Simulation summary

With r²SCAN, we obtain for Ca2PtRhO6 [P21/c] a current spin polarization along the optimal direction of 0.0 %, a maximum altermagnetic splitting ΔE_max of 0.00 eV, an avg. altermagnetic splitting ΔE_avg of 0.000 eV and a stabilization energy of the best altermagnetic state over the best non-altermagnetic state of -4.1 meV per magnetic atom. Calculations on TaVFe6 [P4/mmm] with r²SCAN yield a maximum on-site magnetic moment of 2.77 μ_B, a spontaneous magnetization of 1.31 T and an absolute spin polarisation at the Fermi level of 27 %. Calculations on MgV2O6 [I4/mmm] with r2SCAN+U yield a ρ of 1.49 g/cm3 and a decomposition energy ΔE_d (compound minus competing phases) of 50 meV/atom. With r2SCANh, we obtain for AgCuAl2S4 [I-4] a computed band-gap energy of 2.95 eV.